DFT results

crystal, case, method, result
second transition state for aqueous HF2⁻ cleaving the Ge-Ge bond of the Ge model cluster GeH2(GeH3)-GeH3, "6 further explicit waters, etchant at 1 mol/L, direct path with no adduct; at this point: H transfer", ωB97M-V/SMD//B3LYP-D4, Wiberg bond index of the Ge–Ge bond to the leaving group 0.04; partial charge on the central Ge from IAO population analysis 0.69 e; IAO-derived partial atomic charge on the Ge being displaced -0.11 e
transition state in the aqueous cleavage of the Ge-Ge bond of Ge(GeH3)2(OH)-GeH3 (a cluster model of germanium) by acid hydrolysis with H3O⁺, "3 further explicit waters, etchant at 1 mol/L, direct path with no adduct; at this point: Ge-O forms, Ge-Ge breaks and H transfer", ωB97M-V/SMD//B3LYP-D4, Wiberg bond index of the Ge–Ge bond to the leaving group 0.09; partial charge on the central Ge from IAO population analysis 0.82 e; IAO-derived partial atomic charge on the Ge being displaced -0.33 e; Wiberg index for the partially formed Ge-O bond 0.62
intermediate in the aqueous oxidation of the Ge-Ge bond of Ge(OGeH3)(GeH3)2-GeH3 (a cluster model of germanium under its native oxide) by peracetic acid, "3 further explicit waters, etchant at 1 mol/L, multistep oxidation; at this point: adduct", ωB97M-V/SMD//B3LYP-D4, Wiberg bond index of the Ge–Ge bond to the leaving group 0.96; partial charge on the central Ge from IAO population analysis 0.39 e; IAO-derived partial atomic charge on the Ge being displaced 0.28 e
the first transition state in the aqueous cleavage of the Ge-Ge bond of GeH3-GeH3 (a cluster model of germanium) by water (helped by NH3), "3 further explicit waters, etchant at 1 mol/L, direct path with no adduct; at this point: Ge-O forms, Ge-Ge breaks and H transfer", ωB97M-V/SMD//B3LYP-D4, Wiberg bond index of the Ge–Ge bond to the leaving group 0.24; partial charge on the central Ge from IAO population analysis 0.71 e; IAO-derived partial atomic charge on the Ge being displaced -0.35 e; Wiberg index for the partially formed Ge-O bond 0.60
"the transition state in the aqueous oxidation of the Ge-Ge bond of Ge(OH)2-Ge on an edge of a ten-atom cage cut from germanium and capped with H, as on a (100) face (a cluster model of germanium) by H2O2", "3 further explicit waters, etchant at 1 mol/L, one-step oxidation; at this point: 2 Ge-O bonds form, Ge-Ge breaks and O-O breaks", ωB97M-V/SMD//B3LYP-D4, Wiberg bond index of the Ge–Ge bond to the leaving group 0.77; partial charge on the central Ge from IAO population analysis 1.03 e; IAO-derived partial atomic charge on the Ge being displaced 0.03 e; Wiberg index for the partially formed Ge-O bond 0.41